Computed values

Calculations on an In atom (neighbours O at 2.07, 2.08, 2.09 and 2.13 Å; nearest metal Zn at 3.22 Å; 2.43 Å from the defect) at an O vacancy (charge +2; the missing O was bonded to 3 In; nearest metals In at 2.4 Å, In at 2.5 Å, Zn at 2.8 Å, In at 3.2 Å and In at 3.4 Å) in amorphous In-Zn-O with In:Zn = 2:1 with HSE06 on r2SCAN geometries (remark: such values missed their lab check, which had only other elements; a learned potential made the glass; the sign means little, as η is near 1) yield a ¹¹⁵In quadrupolar coupling constant C_Q of 145 MHz and an asymmetry parameter η of the electric field gradient tensor of 0.87. Calculations on an In atom (bonded to 6 O; to 5 O without the defect; 2.62 Å from the defect) at interstitial H (charge +1; as a hydroxyl; nearest metals In at 2.6 Å, In at 2.7 Å, In at 2.7 Å, In at 2.8 Å and In at 2.8 Å) in amorphous In-Zn-O with In:Zn = 5:1 with r2SCAN (remark: such values missed their lab check, which had only other elements; a learned potential made the glass) yield a ¹¹⁵In quadrupolar coupling constant C_Q of -195 MHz and an asymmetry parameter η of the electric field gradient tensor of 0.86. With r2SCAN, we obtain for an In atom (bonded to 6 O; 2.54 Å from the defect) at interstitial H (charge +1; as a hydroxyl; nearest metals In at 2.5 Å, In at 2.6 Å, In at 2.7 Å, In at 2.8 Å and In at 2.9 Å) in In2O3 in the amorphous state (remark: such values missed their lab check, which had only other elements; a learned potential made the glass) a ¹¹⁵In quadrupolar coupling constant C_Q of 154 MHz and an asymmetry parameter η of the electric field gradient tensor of 0.41. Calculations on an In atom (with a share of the trapped electrons; neighbours O at 2.08, 2.10, 2.12 and 2.19 Å; nearest metal In at 3.00 Å; 1.97 Å from the defect) at an O vacancy (charge 0; the missing O was bonded to 3 In and 1 Ga; nearest metals In at 1.6 Å, In at 2.0 Å, Ga at 2.4 Å, In at 2.4 Å and In at 3.7 Å) in amorphous In-Ga-O with In:Ga = 1:1 with r2SCAN (remark: such values missed their lab check, which had only other elements; a learned potential made the glass) yield a ¹¹⁵In quadrupolar coupling constant C_Q of 190 MHz and an asymmetry parameter η of the electric field gradient tensor of 0.89. With HSE06 on r2SCAN geometries, we obtain for an In atom (neighbours O at 2.06, 2.11, 2.14, 2.26 and 2.38 Å; nearest metal In at 3.37 Å; 3.55 Å from the defect) at an O vacancy (charge +2; the missing O was bonded to 4 In; nearest metals In at 2.3 Å, In at 2.5 Å, In at 2.7 Å, In at 2.8 Å and Zn at 3.1 Å) in amorphous In-Zn oxide (In:Zn = 1:1) (remark: such values missed their lab check, which had only other elements; a learned potential made the glass; includes a lasting rearrangement of the glass) a ¹¹⁵In quadrupolar coupling constant C_Q of 350 MHz and an asymmetry parameter η of the electric field gradient tensor of 0.74. Calculations on an In atom (bonded to 6 O; 3.23 Å from the defect) at an O vacancy holding two H (charge 0; as two H on metals; the missing O was bonded to 4 In; nearest metals In at 2.2 Å, In at 2.2 Å, In at 2.2 Å, In at 2.4 Å and In at 3.7 Å) in amorphous In-Ga oxide (In:Ga = 3:1) with HSE06 on r2SCAN geometries (remark: such values missed their lab check, which had only other elements; a learned potential made the glass) yield a ¹¹⁵In quadrupolar coupling constant C_Q of -204 MHz. With HSE06 on r2SCAN geometries, we obtain for an In atom (with a share of the trapped electrons; neighbours O at 2.17, 2.17, 2.18 and 2.48 Å; nearest metal Zn at 2.59 Å; 2.36 Å from the defect) at an O vacancy holding one H (charge -1; as H on metal; the missing O was bonded to 2 In and 2 Zn; nearest metals Zn at 2.0 Å, In at 2.0 Å, Zn at 2.2 Å, In at 2.4 Å and Zn at 3.1 Å) in a-InGaZnO (In:Ga:Zn = 5:1:6) (remark: such values missed their lab check, which had only other elements; a learned potential made the glass; it may ionize in a larger cell; metals trap two of the electrons, and in HSE06 such forms are almost never as stable as charge +1) a ¹¹⁵In quadrupolar coupling constant C_Q of -288 MHz and an asymmetry parameter η of the electric field gradient tensor of 0.30.